AlH3Cl(ads) → AlH3(ads) + Cl(ads) on the Mo(110) surface by rev-vdW-DF2 (remark: this method missed its lab check; a bond is so stretched that an adsorbate may be little more than its pieces) => activation barrier from the adsorbed reactant 0.26 eV
the reaction CH3NH2* → CH2NH2* + H* on Si-terminated TaSi2(10-12) by RPBE//rev-vdW-DF2 => activation barrier from the adsorbed reactant 1.65 eV, energy of the transition state relative to the gas-phase reactant 1.23 eV
CH3O(ads) → CH3(ads) + O(ads) on the Ru(0001) surface by RPBE//rev-vdW-DF2 => activation barrier from the adsorbed reactant 1.33 eV
dissociation of adsorbed Al(CH3)2BrCl into Al(CH3)2Cl* and Br* on Al-terminated Al3Ta(110) by rev-vdW-DF2 (remark: this method missed its lab check) => activation barrier from the adsorbed reactant 0.56 eV
reaction Co(tmeda)Cl* → Co(tmeda)* + Cl* on Al/Co-terminated CoAl(110), tmeda: tetramethylethylenediamine by optB88-vdW//rev-vdW-DF2 (remark: the same calculation in rev-vdW-DF2 missed its lab check; the program warned about an electronic state) => activation barrier from the adsorbed reactant 0.04 eV
NCCHO(ads) → CHCN(ads) + O(ads) on the Cu(111) surface by RPBE//rev-vdW-DF2 (remark: the reactant is unbound in this method, so this means little) => activation barrier from the adsorbed reactant 1.45 eV
RuCl(CO)3* ⟶ Ru(CO)3* + Cl* dissociation on the mixed Ru/Si-terminated (110) facet of RuSi (CsCl type) by rev-vdW-DF2 (remark: this method missed its lab check) => activation barrier from the adsorbed reactant 0.59 eV
MoO2Br2* dissociation to MoO2Br* + Br* over the hexagonal MoSi2(10-11) surface with Si termination by r2SCAN+rVV10//rev-vdW-DF2 (remark: the same calculation in rev-vdW-DF2 missed its lab check) => activation barrier from the adsorbed reactant 0.04 eV, energy of the transition state relative to the gas-phase reactant -3.84 eV
Ta(NH2)F3* → Ta(NH2)F2* + F* on the N-terminated ε-TaN(10-11) surface by r2SCAN+rVV10//rev-vdW-DF2 (remark: the same calculation in rev-vdW-DF2 missed its lab check) => activation barrier from the adsorbed reactant 0.80 eV
reaction Ni(Me-amd)2* → Ni(CH3NC(CH3)NCH2)(Me-amd)* + H* on Al/Ni-terminated NiAl(110), Me-amd: N,N'-dimethylacetamidinate by r2SCAN+rVV10//rev-vdW-DF2 (remark: the same calculation in rev-vdW-DF2 missed its lab check) => activation barrier from the adsorbed reactant 0.97 eV, energy of the transition state relative to the gas-phase reactant -2.48 eV
the reaction CH3N(CH)CH2* → CH3NCH2* + CH* on Al/Rh-terminated RhAl(110) by optB88-vdW//rev-vdW-DF2 (remark: the same calculation in rev-vdW-DF2 missed its lab check) => activation barrier from the adsorbed reactant 1.34 eV
the reaction H2O* → OH* + H* on Si-terminated CoSi2(111) precovered with 16.1 Si per nm², 1.12 nm² cell by RPBE//rev-vdW-DF2 => activation barrier from the adsorbed reactant 0.49 eV, reverse activation barrier from the separately adsorbed products 1.60 eV, energy of the transition state relative to the gas-phase reactant 0.54 eV
CH2* → CH* + H* on Si-terminated TiSi(210) (b < c < a) by rev-vdW-DF2 (remark: this method missed its lab check) => activation barrier from the adsorbed reactant 0.96 eV
CH3NCH2* dissociation to CH3NCH* and H* on NiSi(010) with mixed Ni/Si termination (indexed with b < a < c) by rev-vdW-DF2 (remark: this method missed its lab check) => activation barrier from the adsorbed reactant 0.94 eV, energy of the transition state relative to the gas-phase reactant -1.50 eV
the reaction Rh(C2H5)(CO)2* → Rh(CO)2* + C2H5* on Rh(111) by RPBE//rev-vdW-DF2 => activation barrier from the adsorbed reactant 0.67 eV
reaction Ir(C2H4)2(Cp)* → Ir(C2H4)(Cp)* + C2H4* on Ir(211) by optB88-vdW//rev-vdW-DF2 (remark: the same calculation in rev-vdW-DF2 missed its lab check; it probably has a faster way to split) => activation barrier from the adsorbed reactant 0.39 eV, energy of the transition state relative to the gas-phase reactant -3.12 eV